{"compound": "SrLaRh2N2", "space_group": "P-4m2", "system": "neutral N vacancy, 24-atom cell, from the pure elements", "method": "r2SCAN meta-GGA", "remark": "doubtful", "E_f [eV]": 3.11}
{"compound": "Pt2SnTiSe8", "space_group": "C2/m", "system": "Sn_i^{×} defect, supercell size: 24 atoms, reference: pure elements", "method": "HSE06 hybrid DFT", "remark": "doubtful: it includes the strain energy of another functional's geometry", "E_f [eV]": 1.19}
{"compound": "Rb4HCl2Br", "space_group": "P2/m", "system": "neutral Cl vacancy (site 1 of 2), 32-atom cell, from the pure elements", "method": "r2SCAN meta-GGA", "E_f [eV]": 4.80}
{"compound": "Ga5ZnO8", "space_group": "I-4m2", "system": "V_O^{×} defect (next to 4 Ga), supercell size: 28 atoms, reference: pure elements", "method": "r2SCAN meta-GGA", "E_f [eV]": 4.13}